1. bilayer of GaSe-type Ga2SSe (Se-Ga-Ga-S from the bottom) on GaS in AbbA BaaB stacking, stacking order: bottom → top, anions: uppercase, in-plane lattices: strained to match: DFT (LDA) (remark: not checked against measurements) theoretical band gap 1.8 eV
2. 4H-SiC (space group P63mc), interstitial Ta, 4H polytype, charge +2, spin 1/2, about Cs symmetry, nucleus: C with 4 Si at 1.84 to 1.89 Å, 3.96 Å from the atom with the most spin, mean of 2 alike: PBEsol on HSE06 geometries isotropic HFCC for ¹³C 19.1 MHz, ¹³C anisotropic hyperfine parameter b (A∥ = a + 2b) 1.39 MHz, net spin within the atom's Voronoi cell 0.014 electrons